Computed values

compound, symmetry, functional, remark, energy of mixing from Pd3Sn and Cu3Sn in the Pm-3m structure [meV/atom]
Cu2PdSn, P4/mmm, vdW-DF-cx, doubtful: it includes the strain energy of another functional's geometry, -30.03